First-principles data

Task: estimate the WC result for Rb4TeSeS4 (Cm).
Answer: hole effective mass m_h* harmonically averaged over directions 2.630 m0